crystal & space group & system & functional & remark & density of states within about 0.2 eV of the Fermi energy [states/eV per atom] \\
\hline
ScPt$_{2}$Zn$_{2}$ & P4/mmm & - & optPBE-vdW & - & 0.553 \\
TiOCl & Pmmn & uniaxially strained by -2.25% along [010], zero transverse strain & r2SCAN+rVV10 & doubtful: the average over energy may be far from the value at the Fermi level itself, and can even change the other way & 0.499 \\